Computed values

CrRh2S4 in Fd-3m by vdW-DF2 → electronic density of states near the Fermi level (within about 0.4 eV) 0.638 states/eV per atom, maximum atom-resolved spin moment 2.934 Bohr magnetons
Ba3Ta2CrO9 in P-3m1, +1% uniaxial strain along [0001] by HSE → electronic density of states near the Fermi level (within about 0.4 eV) 0.107 states/eV per atom, DOS spin polarization near E_F -90.06 %, maximum atom-resolved spin moment 2.449 Bohr magnetons
Ti8MgPdZn2 in I4/mmm by HSE → electronic density of states near the Fermi level (within about 0.4 eV) 0.520 states/eV per atom
La2Pt8NiPd in P6/mmm, -1% biaxial strain in the (10-10) plane by GGA-PBEsol → electronic density of states near the Fermi level (within about 0.4 eV) 0.713 states/eV per atom, E(ε) − E(0) 3.626 meV/atom, average in-plane normal stress (+ tensile, − compressive) -3.364 GPa
NbPt in Pnma by vdW-DF-cx → electronic density of states near the Fermi level (within about 0.4 eV) 0.733 states/eV per atom
STe2 in Fmm2 by TASK (remark: doubtful) → electronic density of states near the Fermi level (within about 0.4 eV) 0.261 states/eV per atom
HfSn2WSe8 in P3m1 by rev-vdW-DF2 → electronic density of states near the Fermi level (within about 0.4 eV) 0.258 states/eV per atom
W3PtS6Se2 in P3m1 by r²SCAN+rVV10 → electronic density of states near the Fermi level (within about 0.4 eV) 0.336 states/eV per atom
Y3NiLiCuAl3 in P-62c, +2.4% biaxial strain in the (0001) plane by HSE → electronic density of states near the Fermi level (within about 0.4 eV) 0.555 states/eV per atom
TaSn3S2Se6 in P3m1, at 4.5 GPa by rev-vdW-DF2 → electronic density of states near the Fermi level (within about 0.4 eV) 0.230 states/eV per atom
In3TiSn2O6 in C2/m by HSE → electronic density of states near the Fermi level (within about 0.4 eV) 0.098 states/eV per atom
TiW2AlC2 in P63/mmc, +1.5% biaxial strain in the (0001) plane by SCAN+rVV10 → electronic density of states near the Fermi level (within about 0.4 eV) 0.418 states/eV per atom
HfNb3O8 in R-3m by r²SCAN → electronic density of states near the Fermi level (within about 0.4 eV) 0.791 states/eV per atom
V2SnO6 in P-31m, spins alternating (0001) planes by TM → electronic density of states near the Fermi level (within about 0.4 eV) 0.437 states/eV per atom, maximum atom-resolved spin moment 0.915 Bohr magnetons
AgFeSnSe4 in Imma, +2% biaxial strain in the (001) plane by GGA-PBEsol → electronic density of states near the Fermi level (within about 0.4 eV) 0.631 states/eV per atom, DOS spin polarization near E_F -48.94 %, maximum atom-resolved spin moment 0.929 Bohr magnetons, E(ε) − E(0) 3.948 meV/atom, average in-plane normal stress (+ tensile, − compressive) 1.482 GPa
σ-Ta2Al in P42/mnm, +3.6% biaxial strain in the (110) plane, other dimensions held by N12 → electronic density of states near the Fermi level (within about 0.4 eV) 0.696 states/eV per atom
NbW2Mo8 in C2/m, +1.2% biaxial strain in the (001) plane by GGA-PBEsol → electronic density of states near the Fermi level (within about 0.4 eV) 0.576 states/eV per atom, E(ε) − E(0) 5.499 meV/atom, average in-plane normal stress (+ tensile, − compressive) 5.085 GPa
Pt6Mn5Fe in C2/m by BEEF-vdW → electronic density of states near the Fermi level (within about 0.4 eV) 1.026 states/eV per atom, DOS spin polarization near E_F -5.01 %, maximum atom-resolved spin moment 3.545 Bohr magnetons
IrRhNi4Al6 in I4mm by DFT-LDA → electronic density of states near the Fermi level (within about 0.4 eV) 0.448 states/eV per atom
ZrW3O8 in Cm by TASK → electronic density of states near the Fermi level (within about 0.4 eV) 0.308 states/eV per atom
Ga7N3As4 in R3m by TASK → electronic density of states near the Fermi level (within about 0.4 eV) 0.045 states/eV per atom
Sc2IrCo in Fm-3m by optPBE-vdW → electronic density of states near the Fermi level (within about 0.4 eV) 0.402 states/eV per atom, DOS spin polarization near E_F 17.15 %, maximum atom-resolved spin moment 0.493 Bohr magnetons
VFeAs2 in Pmc2_1, spins up-up-down-down by WC → electronic density of states near the Fermi level (within about 0.4 eV) 0.873 states/eV per atom, maximum atom-resolved spin moment 1.157 Bohr magnetons, total energy with respect to the ferromagnetically initialised state 20.53 meV per Fe atom
Ta6VCrMn8 in I4/mmm by HSE12 → electronic density of states near the Fermi level (within about 0.4 eV) 0.256 states/eV per atom